Simulation summary

Within DFT-PBEsol, randomly placed W atoms on Mo sites in Mo [Im-3m] (6.0 per 100 lattice sites) is found to have a ρ of 11.0 g/cm³ and a volume change relative to the perfect crystal with the same number of lattice sites (uncertainty at least 0.5 percentage points) of 0.1 %.
tetragonal ZrO2 (P42/nmc) with cation sites 3.12% occupied by Sr and O sites 1.56% vacant for compensation and 3.12% vacant uncompensated (0 GPa, Zr31SrO61 quasirandom supercell, single configuration) was studied in r2SCAN+rVV10, where its effective coordination number of Sr equals 6.9, its mean interatomic distance from Sr to its bonded neighbors equals 2.447 Å, its effective coordination number of Zr equals 6.4, its mean interatomic distance from Zr to its bonded neighbors equals 2.151 Å, its effective coordination number of O equals 3.3 and its mean interatomic distance from O to its bonded neighbors equals 2.154 Å.
Within harmonic transition-state theory on RPBE//rev-vdW-DF2, the reaction Rh(EtCp)(cod)* → Rh(cod)* + (EtCp)* on Rh(111) precovered with 5.7 CO per nm² (1.57 nm² cell, cod: 1,5-cyclooctadiene) (remark: any barrier to entering the layer is left out; the saddle is mainly another motion than the bond's breaking; may be too fast, as any rise to the separated fragments isn't counted) is found to have a log₁₀ of the reaction probability per gas-surface collision at 300 °C, without blocking by the layer of -7.8.
Within r2SCAN on HSE06 geometries, Si-site Sc complexed with interstitial F (Sc_Si–F_i) in 4H-SiC [P6_3mc, no. 186] (4H polytype, charge -1, spin 1/2, on the quasi-cubic site of Si, about C1 symmetry, nucleus: Si with 4 C at 1.81 to 1.88 Å, 1.81 Å from the atom with the most spin) (remark: this charge is never the stable one; the isotropic part lacks core polarization) is found to have an isotropic part of the ²⁹Si hyperfine tensor of 26.0 MHz and an anisotropic HF interaction constant b for ²⁹Si (defined by A∥ = a + 2b) of -1.84 MHz.
Within DD-PBE0 on HSE06 geometries, Rh on Hf's site in monoclinic HfO2 [P21/c] (charge 0, spin 1/2, about C1 symmetry, nucleus: O with 1 Rh at 2.09 Å and 3 Hf at 2.17 to 2.27 Å, 2.09 Å from the atom with the most spin) is found to have an isotropic hyperfine parameter a for ¹⁷O of -13.4 MHz, a uniaxial hyperfine constant b of the oxygen-17 nucleus (A∥ = a + 2b) of -8.60 MHz, an oxygen-17 quadrupole coupling constant (QCC) of -4.09 MHz and a Voronoi atomic spin population ρ of 0.048 electrons.
the sublimation In2(C7H16NO2)2(Me)4(s) → In2(C7H16NO2)2(Me)4(g) (C7H16NO2 has SMILES COCCNCC(C)(C)[O-]) (hypothetical molecular crystal built by substitution into the Al analogue's structure, P-1, 2 f.u. per primitive cell) was studied in r2SCAN+rVV10//rev-vdW-DF2 (remark: the same calculation in rev-vdW-DF2 missed its lab check on differences between like compounds), where its energy of sublimation in the static-lattice approximation equals 157.3 kJ/mol and its subl. enthalpy (298 K, ΔE_static − 2RT approximation) equals 152.3 kJ/mol.
One HF molecule in GeO2 glass (at one cell's bottleneck, in a ring of 11 Ge and 11 O atoms, centred 2.02 Å from the nearest atom of the undisturbed glass, closest contact H to O 1.41 Å) was studied in r2SCAN+rVV10 (remark: not checked against measurements; a learned potential made the glass), where its energy barrier for permeation from the gas phase to the highest saddle point on the most favourable path through the glass equals 0.19 eV, its activation energy for diffusion, from the most stable site to the top of the easiest path through the glass equals 0.83 eV and its zero-point energy correction to the permeation barrier equals 0.07 eV.
the Cu(100) slab with a single Nb-for-Cu substitution at 3.6 Å depth was studied in BEEF-vdW on rescaled rev-vdW-DF2 geometries (remark: the same calculation in rev-vdW-DF2 missed its lab check on pure metals), where its substitution energy of Nb for Cu relative to bulk Nb and bulk Cu equals 1.23 eV and its impurity segregation energy, E(this site) − E(same site type 5.4 Å deep) equals 0.09 eV.
Within PBEsol on r2SCAN geometries, dissolved Re in W2C [P-31m, no. 162] (element-rich limits at μ_i = μ_i(pure element) or where a vacancy formation energy reaches zero, other compounds neglected) (remark: the same calculation in r2SCAN missed its lab check) is found to have an equilibrium activation energy Q for diffusion via W vacancies in the W-rich limit, measured from its lowest-energy site of 4.42 eV and a C-rich equilibrium activation enthalpy of diffusion via V_W, with its most stable site as the zero of energy of 4.32 eV.
Within PBEsol on rescaled r2SCAN geometries, N trapped at a vacancy of Ni in Ni3Al [Pm-3m, no. 221] (N coordinated by 5 Ni, vacancy formation energy included, N referenced to gas-phase N2 and removed Ni to elemental Ni) (remark: not checked against measurements; run without spin, though r2SCAN would give the crystal moments) is found to have an E_sol (no ZPE) of 0.71 eV and a solution energy including r2SCAN zero-point energy of 0.75 eV.
amorphous Ni30Al45C25 (melt-quenched) was studied in r2SCAN on PBEsol geometries (remark: some light atoms bonded to each other; not fully relaxed; a learned potential made the glass), where its Ni share of the Fermi-level PDOS (approx.) equals 74 %, its Al share of the Fermi-level PDOS (approx.) equals 13 % and its C share of the Fermi-level PDOS (approx.) equals 13 %.
Within HISS, an Y vacancy (V_Y) in bixbyite Y2O3 (6-fold O-coordinated Y site, mean distance 2.28 Å, total magnetic moment 3 μB for q = +2 and 2 μB for q = +1) (remark: the spin is unsure; this method missed its lab check) is found to have a (2+/+) level relative to the valence band maximum of 1.31 eV and a (2+/+) level's depth below the conduction band minimum of 5.11 eV.
Within hybrid DFT (HSE06), Si-site Na (Na_Si) in zircon (ZrSiO4) (remark: this charge state isn't settled) is found to have a nearest-neighbour Na–O distance, charge state 0 of 1.97 Å, a Na off-site displacement, q = 0 of 1.45 Å, a nearest-neighbour Na–O distance, charge state -3 of 1.96 Å and a Na off-site displacement, q = -3 of 0.01 Å.
Within rev-vdW-DF2, the band of the O-H stretch of OH bonded to Hf (the 3rd highest in wavenumber of 3 such; one mode per cell) at the reacting site before the step Hf-O-H* + SiH(NMe2)3 → Hf-O-SiH(NMe2)2* + HNMe2 (earlier: HfCl4 binds at O-H and loses Cl as HCl, then H2O replaces the grafted group's Cl with OH, releasing HCl (three times)) on Q³ α-cristobalite SiO2(101) surface (4.9 SiOH nm⁻²) (computational cell 1.6 nm² in area) is found to have a mean bond length ⟨r⟩ of the stretching bonds of 0.973 Å.
Within BEEF-vdW on rev-vdW-DF2 geometries, an ordered monolayer of the carboxylic acid C19H38O2 (R-COOH → RCOO* + H*, R = octadecyl, H* on a surface anion) on bare tetragonal SrTiO3(001), TiO2-ended (areal density 4.95 nm⁻², 3-molecule supercell) (remark: not checked against measurements) is found to have a reaction energy per molecule relative to the uncoated surface and gas-phase molecules (negative = favorable) of -2.57 eV.
Interstitial Ag (Ag_i) in orthorhombic Sb2Se3 [Pnma, no. 62] was studied in DD-RSH-CAM (remark: a lower state may be missing; less sure for a partly filled d or f shell; a charge may not be stable; this method missed its lab check), where its (3+/+) level relative to the valence band maximum equals 0.25 eV and its (3+/+) level's depth below the conduction band minimum equals 1.12 eV.
Ga-site In complexed with Ga-site Li (In_Ga–Li_Ga) in wurtzite GaN [P6_3mc, no. 186] (charge -2, atom: N with 2 Ga at 1.87 Å, 1 Li at 2.00 Å and 1 In at 2.06 Å, 2.0 Å from the defect) was studied in DFT (r2SCAN), where its N Bader charge q (ground state) equals -1.62 e and its change in N Bader charge relative to the perfect crystal equals -0.01 e.
Within DFT (LDA), a CuInP2S6-type monolayer of AgLaP2S6 (in a form that is antipolar, with alternate rows of cells reversed, on the polar form's lattice) (remark: not checked against measurements) is found to have a relative energy (polar phase taken as zero) of 18 meV per 10-atom cell.
Sc(Me-amd)3 adsorbed on Al/Sc-terminated Al3Sc(111) precovered with 2.0 Me-amd per nm² (2.03 nm² cell, Me-amd: N,N'-dimethylacetamidinate) was studied in RPBE//rev-vdW-DF2 (remark: the same calculation in rev-vdW-DF2 missed its lab check on clean surfaces), where its chemisorption or physisorption energy (negative if bound) equals 0.53 eV.
Within DFT (r2SCAN), an In atom (neighbours O at 2.03, 2.08, 2.10, 2.13 and 2.23 Å; nearest metal In at 3.26 Å; 2.76 Å from the defect) at interstitial H (charge 0; as H on metal; nearest metals Zn at 1.8 Å, In at 2.2 Å, In at 2.8 Å, In at 3.0 Å and Zn at 3.1 Å) in indium zinc oxide (amorphous, 5 In per 1 Zn) (remark: a learned potential made the glass; the structure isn't a minimum in HSE06; this method's Ga and In couplings were 30 to 70% too small in two measured radicals; the isotropic part lacks core polarization; this form is never the stable one in HSE06) is found to have an isotropic hyperfine interaction with the indium-115 nucleus of -44.0 MHz, a principal ¹¹⁵In hyperfine coupling constant of least magnitude of -43.3 MHz, an intermediate-magnitude principal value of the ¹¹⁵In hyperfine tensor of -44.1 MHz and a principal value of A(¹¹⁵In) with the largest magnitude of -44.6 MHz.
Within PBEsol on HSE06 geometries, a substitutional Te dopant complexed with a substitutional Zn dopant (Te_Si–Zn_Si) in Si-I (q = +1, S = 1/2, approximate Cs symmetry) (remark: probably depends on the cell's size) is found to have a net spin magnetization summed over all Si sites of 0.92 electrons, a net spin magnetization summed over all Te sites of 0.01 electrons and a net spin magnetization summed over all Zn sites of 0.07 electrons.
the pre-reaction complex of the gas-phase protolysis W(NH2)3F3 + NH3 → W(NH2)4F2 + HF (2S+1 = 1) was studied in ωB97X-D3(BJ), where its r_H–F (bond formed during the reaction) equals 2.26 Å and its Mayer bond index of the H-F bond that the reaction creates equals 0.00.
the elementary step *Hf(NH3)I → *Hf(NH2)(HI) on the Hf/N-terminated (100) surface of HfN was studied in RPBE//rev-vdW-DF2 (remark: probably too high; only an estimate, as no saddle converged; a reactant or product has no intact minimum), where its forward barrier E_a,fwd, referenced to the adsorbed reactant equals 1.21 eV.
gaseous SbMe2 (name: dimethylantimony) was studied in binary-encounter-Bethe (BEB) theory on G0W0 levels//ωB97X-D3(BJ) (remark: not checked against measurements), where its ⟨σ_ion v⟩ for Maxwellian electrons at kT_e = 2 eV equals 8.1e-16 m³/s, its ⟨σ_ion v⟩ for Maxwellian electrons at kT_e = 3 eV equals 4.7e-15 m³/s, its ⟨σ_ion v⟩ for Maxwellian electrons at kT_e = 5 eV equals 2.4e-14 m³/s and its ⟨σ_ion v⟩ for Maxwellian electrons at kT_e = 10 eV equals 1e-13 m³/s.